First-principles data

germanium-doped P6₃mc GaN with 1.39% substitution on the nitrogen sublattice (6.1×10²⁰ dopant atoms/cm³), periodic dopants in charge state q = 0, undoped lattice parameters from r2SCAN, w/o SOC; LAK on r2SCAN geometries (remark: not checked against measurements); calculated mean energy of the second-lowest minority-spin Ge p level in the gap (above the valence band edge): 1.24 eV; calculated bottom of the second-lowest minority-spin Ge p level in the gap (above the valence band edge): 1.17 eV; calculated top of the second-lowest minority-spin Ge p level in the gap (above the valence band edge): 1.31 eV; filling of the second-lowest minority-spin Ge p level in the gap: 50 %; share on Ge of the second-lowest minority-spin Ge p level in the gap: 31 %